According to r2SCAN meta-GGA, an extra Ca atom in hydrogenated amorphous silicon carbonitride (SiCN:H) with 21% H (charge 0, mean over cells' lowest sites) (remark: this method missed its lab check; the glass is a bond-switching model; the guest binds to a flaw of the glass in some cells) has a distance from Ca to its nearest atom of 2.32 Å.